DFT results

Calculations on a C atom (bonded to 2 H, O and C; one of 3 alike) of intact adsorbed (3-aminopropyl)triethoxysilane on hydroxylated monoclinic HfO2(-111), with 2.3 terminal OH and 2.3 bridging OH per nm² (coverage 0.76 per nm²) with HSE06 ΔSCF on r2SCAN+rVV10 geometries (remark: not checked against measurements; partly dissociated, with a bond stretched by over 18%; a bond of the surface opens) yield a core-level C 1s binding-energy shift (relative to C bonded to 2 H, O and C in gaseous APTES) of -0.58 eV.
With r2SCAN meta-GGA, we obtain for Mn incorporated on the Si sublattice at the CoSi2/3C-SiC coincidence interface (both crystals (111)-oriented and Si-terminated) (most stable site, one solute atom per 1.10 nm², matched at 9:13 surface cells, rotated by 13.9°, SiC strained by 1.5% and 1.5%) (remark: an idealized interface, with no sites tried inside the SiC) a closest Mn-Co separation at the solute atom of 2.40 Å, a closest Mn-Si separation at the solute atom of 2.56 Å, a Bader charge of the Mn solute of 0.68 e, a magnetic moment of the Mn solute (Hirshfeld) of 3.16 Bohr magnetons and a manganese solute atomic volume from Voronoi analysis of 13.6 Å³.
With ωB97X-D3(BJ), we obtain for the gas-phase silylation W((CH3)3CN)2(N(CH3)2)2 + Si2H6 → W((CH3)3CN)2(N(CH3)2)(SiH3) + SiH3N(CH3)2 an entropy of the singlet transition state relative to the separated reactants at 298 K and 1 bar of -227.7 J/(mol K) and a change in zero-point energy on going from the free reactants to the singlet transition state of 14.9 kJ mol⁻¹.
Calculations on a 3-atom Mn cluster on monolayer 1T-PtSe2 with r2SCAN+rVV10 (remark: a lower structure may have been missed; this method missed its lab check; reactions weren't searched for, so a lower one may exist) yield an energy of a surface-bond-breaking form relative to the ground-state intact form of -5.77 eV.